Computed values

Formula & Case & Method & Remark & Result \\
\hline
a bilayer of MoSSe (Se-Mo-S from the bottom) on MoSSe (S-Mo-Se from the bottom) midway between AbA BcB and AbA CaC stacking & under a vertical pressure of 2 GPa, sites lettered from the bottom, anions in capitals & HSE06-D3(BJ) on r²SCAN+rVV10 geometries & not checked against measurements; sensitive to the layer spacing, which this method didn't relax & energy (enthalpy) difference with respect to the AbA BcB configuration 39.33 meV per unit cell \\
WSSe bilayer at 50% of the way from AbA BcB to AbA CaC stacking, upper layer Se-W-S and lower layer S-W-Se (bottom to top) & 8 GPa out-of-plane compression, bottom-to-top site notation, anions capitalized & DFT-LDA & not checked against measurements & energy (enthalpy) difference with respect to the AbA BcB configuration 67.45 meV per unit cell; distance from the top atomic plane of the lower layer to the bottom atomic plane of the upper layer 2.756 Å \\